Calculated properties

rhombohedral Y₄C₂Te(112̄0) surface (space group R3̄m, no. 166), 9.2 Å film | DFT-HSE06 | calculated E_gap 0.0 eV
orthorhombic Mg₂GeO₄(010) surface (space group Pbam, no. 55), 18.0 Å film | DFT-PBEsol | calculated E_gap 3.2 eV [observed: Mg2GeO4 (spinel, Fd-3m): optical gap 5.1 eV (film, spectroscopic ellipsometry)]
monoclinic ordered Bi₂Te₁.₅Se₀.₅S (space group Cm, no. 8) | HSE06+D3 | calculated E_gap 0.7 eV
cubic NbCoGe(110) surface (space group F4̄3m, no. 216), 18.0 Å film | HISS | calculated E_gap 0.5 eV
tetragonal Fe₄Pt₅Ni₄(101) surface (space group I4/m, no. 87), 10.3 Å film | DFT-r2SCAN | calculated E_gap 0.0 eV
NiHfAs2, (100) film, about 10 Å thick (on the ordered crystal's own axes), with Sb for the outermost As | HSEsol | calculated E_gap 0.0 eV
monoclinic Ti₂Sn₃SSe₉ (space group Cm, no. 8) | DFT (LDA) | calculated E_gap 0.0 eV
tetragonal RuGeSi(001) surface (space group P4/nmm, no. 129), 16.1 Å film | DFT-r2SCAN | calculated E_gap 0.0 eV